First-principles data

1. ordered Hf0.8Zr0.2S1.2Se0.8 (P3m1, No. 156), external pressure of 1 GPa: DFT-r2SCAN average electron effective mass 0.60 mₑ
2. wurtzite ZnSe, ε_[1-100] = -0.75%, uniaxial: DFT-HSE06 theoretical band gap 2.36 eV; vs experiment: unstrained ZnSe (wurtzite, P63mc): band gap 2.8 eV
3. Rh2Cu3Pt3 (C222, No. 21): DFT-PBEsol θ_D from elastic constants 329.6 K
4. Si2Ge3C (Cm): AM05 theoretical band gap 0.00 eV
5. VWB4 (Pmmm, No. 47): HISS+SOC theoretical band gap 0.00 eV
6. AsBi3Se2Te4 (Imm2, No. 44), fixed InBi3Se2Te4 cell: DFT-r2SCAN mean nearest-neighbor separation 2.994 Å, average distance from the As site to its 6 nearest neighbors 3.103 Å
7. AgCr4MnSe8 (F-43m, No. 216): DFT-HSE06 maximum spin magnetic moment on a single atom 4.361 Bohr magnetons
8. PtAlNi (P3m1): DFT-HSE06 electronic density of states near the Fermi level (within about 0.2 eV) 0.429 states/eV per atom